Compound  Case  Theory  Remark  lg(r_net / s⁻¹) per site, competing pathways excluded, T = 150 °C  lg(r_net / s⁻¹) per site, competing pathways excluded, T = 250 °C  lg(r_net / s⁻¹) per site, competing pathways excluded, T = 350 °C  lg(r_net / s⁻¹) per site, competing pathways excluded, T = 450 °C
amorphous SiO2 with 4.1 OH per nm², carrying the product of O-H* + Mo(MeCp)(CO)2(NO) → O-Mo(CO)2(NO)* + MeCpH  reaction Mo(CO)2(NO)* + H2 → Mo(CO)(NO)(H2)* + CO, 1.45 nm² slab cell, gas phase at 10 Pa  transition-state theory on ωB97M-V//r²SCAN+rVV10  not checked against measurements; one patch of a glass that a learned potential made; the saddle may be that of another motion; the slab has a lower form  -7.7  -5.6  -4.2  -3.1